First-principles data

According to r2SCAN+rVV10, SbP2 (C2/m) has a bare conduction-electron plasma energy E_p of 3.65 eV, a lowest unscreened intraband plasma energy over electric-field directions of 0.37 eV, a lowest bulk plasmon energy of 17.06 eV, a percentage of solar radiation absorbed by an opaque slab of 56 %, a light transmittance τ_v of a 10 nm layer of 39 % and a hyperbolic spectral bandwidth Δ(ħω) of 1.20 eV. According to r²SCAN, cubic MgMnNi4 (F-43m) has a bare conduction-electron plasma energy E_p of 4.46 eV, a lowest bulk plasmon energy of 11.58 eV, a localised surface plasmon Q factor (−ε_1/ε_2) for 633 nm light of 0.57, a percentage of solar radiation absorbed by an opaque slab of 33 %, a light transmittance τ_v of a 10 nm layer of 28 % and a mean imaginary dielectric constant ε₂ due to interband transitions at wavelengths of 800 to 2500 nm of 53.